DFT results

[WC] Al6As6InP [Imm2], on the lattice of GaAl6PAs6: electron effective mass = 0.36 electron masses
[DFT-LDA] ordered In0.5Ga0.5S [P-6m2], on the lattice of InGaSe2: electron effective mass = 0.14 electron masses
[revPBE+D3] ordered AlP0.25Sb0.75 [Pmm2], +2% biaxial strain in the (001) plane: electron effective mass = 0.21 electron masses
[GGA-PBEsol] ferroelectric orthorhombic HfO2, -0.8% uniaxial strain along [010]: electron effective mass = 1.71 electron masses
[GGA-PBE] BaCaHf2O6 [P4/mmm]: electron effective mass = 0.48 electron masses
[GGA-PBE] GaN6Sc2Y3 [P3m1]: electron effective mass = 0.29 electron masses
[r²SCAN] WMoO6 [P21], -3% biaxial strain in the (001) plane (remark: doubtful): electron effective mass = 0.40 electron masses
[LDA+U] HfO4V [P-4m2] (remark: doubtful: the gap is so narrow that the bands may be inverted): electron effective mass = 0.73 electron masses
[GFN1-xTB (tight binding)] O2Ti [Fd-3m], at 3 GPa: electron effective mass = 1.65 electron masses; vs lab value: O2Ti (anatase, I41/amd) at ambient pressure: electron mass = 1 m_e (approximate)
[GGA-PBE] GePb2S6Sn [Amm2]: electron effective mass = 0.21 electron masses
[GGA-PBE] AuCl2Cu [P3m1] (remark: doubtful: the gap is so narrow that the bands may be inverted): electron effective mass = 0.23 electron masses
[GGA-PBE] MgPbS2 [R3m]: electron effective mass = 0.57 electron masses
[GGA-PBEsol] AgLiTaNbO6 [R3], on the lattice of NaLiTaNbO6: electron effective mass = 1.79 electron masses
[GGA-PBEsol] ordered GaP0.2As0.8 [R3m]: electron effective mass = 0.03 electron masses
[r²SCAN] HfO6Pb2Zr [P4/mmm], on the lattice of Pb2HfTiO6: electron effective mass = 0.27 electron masses
[PBE+D3] chalcopyrite MgP2Si, +3% biaxial strain in the (001) plane, other dimensions held: electron effective mass = 0.37 electron masses
[rev-vdW-DF2] BN [P-6m2], +1.5% biaxial strain in the (0001) plane (remark: doubtful): electron effective mass = 0.82 electron masses
[DFT-LDA] InN6Sc5 [C2/m]: electron effective mass = 0.43 electron masses
[GGA-PBE] cubic double perovskite Ba2BiO6Sb: electron effective mass = 0.31 electron masses
[GGA-PBEsol] ordered PbS0.5Se0.5 [P-4m2]: electron effective mass = 0.45 electron masses
[GGA-PBEsol] ordered Na0.5Li0.5S [P3m1], +0.75% biaxial strain in the (0001) plane: electron effective mass = 0.50 electron masses
[WC] Li8O6Zr [R-3], at 9 GPa (remark: doubtful): electron effective mass = 1.77 electron masses
[revPBE+D3] Cd3MgO7Zn3 [Cm], -1.6% uniaxial strain along [001]: electron effective mass = 0.13 electron masses
[GGA-PBEsol] In2AlN3 [P-3m1], at 8 GPa: electron effective mass = 0.14 electron masses